| crystal | space group | case | theory | remark | ω_max(Γ) [1/cm] |
|---|---|---|---|---|---|
| monoclinic IrAlLi2O4 | P2/m, monoclinic | - | N12 | without LO-TO splitting | 620 |
| orthorhombic NiIr2La2 | Immm, orthorhombic | - | PBEsol | without LO-TO splitting | 240 |
| monoclinic Y4S2TeSeH4 | C2/m, monoclinic | constrained to the La4S2TeSeH4 lattice | r²SCAN | without LO-TO splitting | 912 |
| tetragonal AlZn2AgS4 | I-42m, tetragonal | - | PET-MAD-S 1.6 (machine-learned potential) | without LO-TO splitting | 436 |
| monoclinic CdZn2MgTe4 | Pm, monoclinic | - | PBEsol | without LO-TO splitting | 259 |
| tetragonal Bi2O2Se | I4/mmm, tetragonal | - | PBEsol | without LO-TO splitting | 433 |
| hexagonal BiInO2 | P63/mmc, hexagonal | (11-20)-plane biaxial strain: -1.2% | PET-OMat-S (machine-learned potential) | without LO-TO splitting | 525 |
| tetragonal ZnMgTe2 | P-4m2, tetragonal | (001)-plane biaxial strain: -1.5% | r²SCAN+D4 | without LO-TO splitting | 313 |
| cubic Ru3ZrC | Pm-3m, cubic | - | r²SCAN | without LO-TO splitting | 505 |
| monoclinic BiLaRb2Te4 | P2/m, monoclinic | - | PBEsol | without LO-TO splitting | 139 |
| orthorhombic Al3Au6Nb2Ta | Cmmm, orthorhombic | - | r²SCAN | without LO-TO splitting | 272 |
| orthorhombic In2SrO4 | Pnma, orthorhombic | - | r²SCAN | without LO-TO splitting | 604 |